HfSn, (11-20) film, thickness ≈ 8 Å, Li substituted for the outermost Hf / GGA-PBEsol / average nearest-neighbour interatomic distance: 3.023 angstrom / thickness between the outermost atoms: 6.346 angstrom / distance from a substituted site to the nearest host atom in the film: 3.002 angstrom
(1 1 0) alpha-copper indium selenide surface, 6.2-Å-thick slab / PBE+D3 / theoretical smallest valence-to-conduction band gap at the same k-point: 0.969 eV; vs observed: bulk CuInSe2 (chalcopyrite, I-42d): band gap 1.05 eV (direct)
(1 0 0) magnesium metasilicate surface (C2/m), 20.7-Å-thick slab / r2SCAN+D3(BJ) (remark: doubtful: it includes the strain energy of another functional's geometry) / surface energy: 1.43 J m-2
CsInTe3 (P21/c) / PET-OMat-S (machine-learned potential) (remark: without LO-TO splitting) / top zone-centre optical mode: 172 cm⁻¹
ZrTiNbN3 (Imm2), (010) surface, 4.4 Å film / r²SCAN / surface energy: 1.43 J m-2
FeNiB2 (Pmn21) / GGA-PBE (remark: doubtful) / DOS near EF (about ±0.2 eV): 0.381 states/eV per atom
Rb2CaH4, (001) film, about 15 Å thick / GGA-PBEsol / valence band maximum below the vacuum level: 4.03 eV
Al4BSbAs4 (Imm2) / SevenNet-0 (machine-learned potential) / polycrystalline P-wave velocity: 5.216 km/s / isotropic aggregate VS: 2.749 km/s / Debye temperature ΘD from the average sound velocity: 325.3 K